First-principles data

## XeF2/GaN(10-10), clean surface, coverage 1.01 per nm², reacted: split into Xe (unbound) and 2 × F (on Ga), 2 Xe-F bonds opened
r²SCAN+rVV10 results
remark: not checked against measurements; other products may be lower
adsorption energy with surface reaction, referenced to the gas-phase molecule (exothermic negative): -5.33 eV